LDA predicts that VCuTe2 (P21/m) (spins parallel) has a magnetization M of 0.45 μB per atom. r²SCAN predicts that titanium(III) oxyfluoride (No. 92) (same cell size and shape as VOF) has a magnetization M of 0.33 μB per atom. optB88-vdW gives Mo₂VSe₆ (No. 12) a magnetization M of 0.05 μB per atom. GGA-PBEsol predicts that LiTmNiSn (No. 216) has a magnetization M of 0.42 μB per atom. WC predicts that VPd₆In (No. 123) (5 GPa) has a magnetization M of 0.06 μB per atom. LDA+U predicts that SrMn₂F₆ (No. 162) has a magnetization M of 1.11 μB per atom. r²SCAN predicts that FeSn₂TaO₈ (No. 71) (remark: not the ground state) has a magnetization M of 0.42 μB per atom. HSE gives Cs3RbRhO4 (Cm) a magnetization M of 0.33 μB per atom. LDA gives Co3PtCu2 (Amm2) a magnetization M of 0.87 μB per atom. vdW-DF2 gives manganese(II) molybdate (No. 125) (remark: not the ground state) a magnetization M of 0.83 μB per atom. HLE17 predicts that Mn₂Fe₃Co₂ (No. 8) has a magnetization M of 2.61 μB per atom. GGA-PBEsol predicts that Cr₄ZrSe₈ (No. 164) (+2.25% (0001) biaxial strain, out-of-plane dimension fixed) has a magnetization M of 0.85 μB per atom. GGA-PBEsol gives Fe₆In₂SnPb₃ (No. 44) (3 GPa) (remark: not the ground state) a magnetization M of 0.89 μB per atom. LDA gives HfMnPd₆ (No. 123) a magnetization M of 0.50 μB per atom. r²SCAN gives Cu₂Ni₂TeO₆ (No. 12) a magnetization M of 0.36 μB per atom. GGA-PBEsol gives Rb₂ReF₆ (No. 164) a magnetization M of 0.33 μB per atom.